Calculated properties

Calculations on GeNbSb2O5 (space group P2_1) (spin polarization neglected) with r2SCAN+rVV10 yield a density of 5.81 g/cm^3 and an atomisation energy per atom of 5.22 eV atom⁻¹. With r2SCAN+rVV10, we obtain for Ag2RhSiSe5 (space group C2/m) a density of 5.77 g/cm^3, an energy relative to competing phases of 86 meV atom⁻¹ and an atomisation energy per atom of 3.70 eV atom⁻¹. Calculations on Cu2FeAlO4 (space group R-3m) with r2SCAN+U yield a density of 5.33 g/cm^3 and an energy relative to competing phases of 25 meV atom⁻¹. With r2SCAN meta-GGA, we obtain for Mn2FeBe (space group Imm2) a density of 6.21 g/cm^3, an energy relative to competing phases of 130 meV atom⁻¹, an atomisation energy per atom of 3.69 eV atom⁻¹ and a density of states at the Fermi energy of 0.58 per eV per atom. Calculations on NdTiTe3 (space group Pnma) with r2SCAN+rVV10 yield a density of 6.62 g/cm^3, an energy relative to competing phases of 41 meV atom⁻¹ and a density of states at the Fermi energy of 0.08 per eV per atom. With r2SCAN+rVV10, we obtain for Cr2IrSe5 (space group P2/c) a density of 7.14 g/cm^3, an energy relative to competing phases of 95 meV atom⁻¹, an atomisation energy per atom of 4.16 eV atom⁻¹ and a density of states at the Fermi energy of 0.38 per eV per atom. Calculations on Sn3P2 (space group R-3m) with rev-vdW-DF2 yield a density of 5.77 g/cm^3, an energy relative to competing phases of 8 meV atom⁻¹ and a density of states at the Fermi energy of 0.28 per eV per atom. With r2SCAN meta-GGA, we obtain for Sr3WTe5 (space group I-4) a density of 5.25 g/cm^3, an energy relative to competing phases of 257 meV atom⁻¹ and an atomisation energy per atom of 3.89 eV atom⁻¹. With r2SCAN meta-GGA, we obtain for ScMoBe4 (space group P63/mmc) a density of 4.23 g/cm^3, an energy relative to competing phases of 157 meV atom⁻¹, an atomisation energy per atom of 4.24 eV atom⁻¹ and a density of states at the Fermi energy of 0.42 per eV per atom. With r2SCAN meta-GGA, we obtain for In2WO3 (space group Cmcm) a density of 7.11 g/cm^3, an atomisation energy per atom of 5.07 eV atom⁻¹ and a density of states at the Fermi energy of 0.18 per eV per atom. Calculations on IrAsS3 (space group Pnma) with r2SCAN+rVV10 yield a density of 6.51 g/cm^3, an energy relative to competing phases of 74 meV atom⁻¹ and an atomisation energy per atom of 4.34 eV atom⁻¹. Calculations on CuBi (space group P2_1/c) with DFT-LDA yield a density of 10.12 g/cm^3, an energy relative to competing phases of 22 meV atom⁻¹ and a density of states at the Fermi energy of 0.24 per eV per atom. With r2SCAN meta-GGA, we obtain for Fe13Pt3 (space group Amm2) a density of 10.76 g/cm^3, an energy relative to competing phases of 33 meV atom⁻¹, an atomisation energy per atom of 4.99 eV atom⁻¹ and a density of states at the Fermi energy of 0.53 per eV per atom. With r2SCAN+rVV10, we obtain for TiSiOF6 (space group R3m) a density of 2.67 g/cm^3, an energy relative to competing phases of 92 meV atom⁻¹ and an atomisation energy per atom of 5.39 eV atom⁻¹. With r2SCAN meta-GGA, we obtain for Co3Ni (space group I4/mmm) a density of 9.14 g/cm^3, an energy relative to competing phases of 17 meV atom⁻¹, an atomisation energy per atom of 4.71 eV atom⁻¹ and a density of states at the Fermi energy of 0.67 per eV per atom. Calculations on ZrTi2Ni3As (space group Pmm2) with r2SCAN meta-GGA yield a density of 7.39 g/cm^3, an energy relative to competing phases of 42 meV atom⁻¹, an atomisation energy per atom of 5.25 eV atom⁻¹ and a density of states at the Fermi energy of 0.33 per eV per atom.